DFT results

Crystal	Space group	System	experimental value	Method	Remark	Average electron effective mass [m₀]
GaSc3AlN5	Cm	-	-	MS2	-	0.39
InGaSe2	P-3m1	-1.2% biaxial strain in the (0001) plane	-	PBE+D3(BJ)	-	0.10
CdZn2S3	P3m1	-2.4% uniaxial strain along [1-100]	-	RPBE	-	0.17
CsNaPb2Cl6	P4/mmm	-	-	DFT (PBEsol)	-	0.27
PbSnSSe	Amm2	+1.6% uniaxial strain along [100], other dimensions held	-	vdW-DF-C09	doubtful	0.13
21R-silicon carbide	-	+6.75% shear strain between [0001] and [1-100]	unstrained SiC (alpha, wurtzite, P63mc): electron mass = 0.6 m_e (300 K)	GFN1-xTB (tight binding)	doubtful	0.63
ZnSnSe2	Pm	-	-	BLYP	-	0.29
InGaS3	C2/m	-	-	r2SCAN meta-GGA	-	0.12
NaLiSe2	P63/mmc	-	-	PBEsol+D3(BJ)	-	0.28
BTO (BaTiO3)	C222_1	-	BaTiO3 (P4mm): electron mass = 6.5 m_e	DFT (PBEsol)	-	0.69
SnSi5Ge6	C2	+3% uniaxial strain along [010], other dimensions held	-	DFT (PBEsol)	doubtful	0.26
AlGa2As3	I-4m2	on the lattice of AlGa2P3	-	DFT (PBEsol)	doubtful	0.31
CdInAlO4	R3m	+2% uniaxial strain along [11-20]	-	PBEsol+D3	doubtful: the differences between the cells may be largely numerical noise or rounding	0.21
cubic perovskite barium zirconate	-	-	-	TPSS	-	0.50
PAsO4	Pnma	-1.6% biaxial strain in the (001) plane	-	PBE+rVV10L	-	1.14
niobium pentafluoride (NbF5)	I4/m	-	-	r2SCAN+D3(BJ)	doubtful	2.83
rhombohedral KNbO3	R3m	-	-	DFT (PBE)	-	1.02
Pb2ScTaS6	Pmma	-	-	DFT-LDA	-	0.39
niobium(V) oxide (Nb2O5)	P2/m	-3% uniaxial strain along [010], other dimensions held	Nb2O5 (α): electron mass = 4 m_e (oxygen-deficient, n-type, Seebeck effect)	DFT (PBE)	-	0.66
wurtzite gallium phosphide	P6_3mc	-	GaP (F-43m): electron mass = 0.35 m_e (298 K)	DFT (PBEsol)	-	0.18
B3Al2Sb5	C2	-	-	DFT (PBE)	-	0.31
SrPbTi2O6	P4/mmm	on the lattice of SrPbSn2O6	-	DFT (PBEsol)	doubtful	0.68
PbCdSeTe	R3m	-	-	DFT-LDA	-	0.37
CdSnO2	Cmc2_1	-	-	DFT-LDA	doubtful: the gap is so narrow that the bands may be inverted	0.25